gaseous PH2, name: phosphorus dihydride by binary-encounter-Bethe (BEB) theory on Hartree-Fock orbitals with an ωB97M-V threshold (remark: not checked against measurements) → total electron-impact ionization cross section at the peak 4.66 Å², electron energy at the ionization cross section maximum 58 eV
gaseous CHFCl2, name: dichlorofluoromethane by binary-encounter-Bethe (BEB) theory on Hartree-Fock orbitals with an ωB97M-V threshold → total electron-impact ionization cross section at the peak 8.64 Å²
gaseous SiBr3, name: tribromosilyl radical by binary-encounter-Bethe (BEB) theory on Hartree-Fock orbitals with an ωB97M-V threshold (remark: not checked against measurements) → total electron-impact ionization cross section at the peak 14.4 Å², electron energy at the ionization cross section maximum 62 eV
gaseous IrCp(CO)(NMe3), name: carbonyl(cyclopentadienyl)(trimethylamine)iridium by binary-encounter-Bethe (BEB) theory on Hartree-Fock orbitals with an ωB97M-V threshold (remark: not checked against measurements; Hartree-Fock's electronic state may differ from DFT's) → total electron-impact ionization cross section at the peak 30.7 Å², electron energy at the ionization cross section maximum 76 eV
gaseous BH(OH)2, name: dihydroxyborane by binary-encounter-Bethe (BEB) theory on Hartree-Fock orbitals with an ωB97M-V threshold (remark: not checked against measurements) → total electron-impact ionization cross section at the peak 5.54 Å², electron energy at the ionization cross section maximum 91 eV
gaseous SnCl2Br, name: bromodichlorotin by binary-encounter-Bethe (BEB) theory on Hartree-Fock orbitals with an ωB97M-V threshold (remark: not checked against measurements) → total electron-impact ionization cross section at the peak 13.4 Å², electron energy at the ionization cross section maximum 64 eV
gaseous BBr3(PMe3), name: tribromo(trimethylphosphine)boron by binary-encounter-Bethe (BEB) theory on Hartree-Fock orbitals with an ωB97M-V threshold (remark: not checked against measurements) → total electron-impact ionization cross section at the peak 25.4 Å², electron energy at the ionization cross section maximum 66 eV
gaseous PtO(OH)2, name: dihydroxooxoplatinum by binary-encounter-Bethe (BEB) theory on Hartree-Fock orbitals with an ωB97M-V threshold (remark: not checked against measurements; Hartree-Fock's electronic state may differ from DFT's) → total electron-impact ionization cross section at the peak 9.54 Å², electron energy at the ionization cross section maximum 96 eV